DFT results

crystal	space group	case	theory	remark	result
Ge2SiN4	Pm	O substituting for N (site 2 of 8), 12.5% O	hybrid DFT (HSE06)	-	theoretical largest Eg near the Fermi energy 2.078 eV; theoretical highest occupied to lowest unoccupied eigenvalue gap 0.692 eV; net μ_spin per cell 0.990 μB; largest atomic spin magnetic moment 0.347 μB
Al2AsSb (11-20)	R3m	8.4-Å-thick slab	WC	-	ionisation energy 4.99 eV
ZrHf3O8	C222	-	DFT (PBE)	-	ρ_calc 7.326 g/cm3; mean nearest-neighbor separation 2.068 Å; cell length a 5.674 Å; unit cell dimension b 10.63 Å; unit-cell edge length c 5.674 Å; mean nearest-neighbour (NN) distance of hafnium for a coordination number of 6 2.091 Å
Mg2CdZnS4	R3m	P_{S} center (next to 1 Mg and 3 Zn), substitution level 1/16	DFT (r2SCAN)	doubtful	net μ_spin per cell 1.001 μB; largest atomic spin magnetic moment 0.310 μB
MnP-type ZrTe	Pnma	(010) surface, 5.6 Å film	DFT (LDA)	-	E_surf 1.20 J m-2
CsAgO	I4/mmm	neutral Cs_{Ag} center, supercell of 36 atoms	DFT (PBE)	-	mean outward relaxation of the nearest neighbours around the defect 0.530 Å; maximum host-atom displacement 0.531 Å
NiAgCu2Al2	P4mm	(110) surface, 4.3 Å film	DFT (PBE)	-	mean nearest-neighbor separation 2.501 Å; film thickness t from the outermost nuclear positions 2.486 Å; separation of the closest pair of atoms 2.441 Å
GeBiSbTe4	-	two-dimensional (2D) nanosheet	DFT (PBEsol)	-	theoretical energy gap 0.81 eV
Mg2ZnO3 (001)	Immm	9.1-Å-thick slab	rigid-ion Morse (force field)	-	E_surf 1.99 J m-2
SnGeS2Se2	Cm	two-dimensional (2D) nanosheet, 2 ML	PBE+D3(BJ)	doubtful: the gap is so narrow that the bands may be inverted	reciprocal of the direction-averaged inverse hole effective mass 0.289 m₀
CoPd (11-20)	R-3m	8.0-Å-thick slab	DFT (PBEsol)	-	net spin moment 1.16 μB/atom
HfGeZrTiO8	Pm	-	DFT (PBEsol)	-	enthalpy of formation -2.91 eV per atom
CdZnTe2	P1	neutral V_{Zn} center (site 1 of 2), pure-element reservoirs, 32-atom supercell	DFT (r2SCAN)	-	energy of formation 2.72 eV
Ga2TeSe	P63mc	As_{Se} center, substitution level 1/8	revPBE+D3(BJ)	doubtful: the moment doesn't fit the electron count, so bands are partly filled on this k-mesh	net μ_spin per cell 0.555 μB; largest atomic spin magnetic moment 0.042 μB
In4Ga2TeSe5	Cm	sheet, 2 layers	HSE06@PBE	-	theoretical smallest valence-to-conduction band gap at the same k-point 1.610 eV
HfWO5	Pmma	neutral Hf-on-W antisite, 28-atom cell, from the pure elements	vdW-DF2	doubtful: it includes the strain energy of another functional's geometry	energy of formation -0.08 eV
rock-salt yttrium monoxide (001)	-	14.5-Å-thick slab	SevenNet-0 (machine-learned potential)	-	E_surf 0.67 J m-2
Ta3AlC2	P63/mmc	-	revPBE	-	DOS within ~0.4 eV of EF 0.202 states/eV per atom
Al3GaN4	P-43m	-	SevenNet-l3i5 (machine-learned potential)	-	alloy formation enthalpy from the F-43m parent compounds AlN and GaN -0.891 meV per atom
CV2 (10-10)	P-3m1	7.5-Å-thick slab	PET-OMat-S (machine-learned potential)	-	E_surf 3.15 J m-2
ZrTiN2	P4/mmm	neutral Ti-on-Zr antisite, 32-atom cell, from the pure elements	DFT (PBE)	-	energy of formation 0.00 eV
Mn3NiF8	P2/m	neutral Ni-on-Mn antisite (site 2 of 2), 24-atom cell	DFT (PBEsol)	-	mean outward relaxation of the nearest neighbours around the defect -0.071 Å; maximum host-atom displacement 0.085 Å
CoTe2	Pnnm	(010) surface, 18.6 Å film	DFT (PBE)	-	workfunction 4.65 eV
LaYN2	P4/mmm	-	AM05	doubtful: it includes the strain energy of another functional's geometry	alloy formation enthalpy from the Fm-3m parent compounds LaN and YN 86.67 meV per atom